Computed values

- A15 W, -0.5% uniaxial strain along [110]: spline MEAM (force field) strain energy 0.258 meV atom⁻¹, stress along the uniaxial loading direction (positive for tension) -1.097 GPa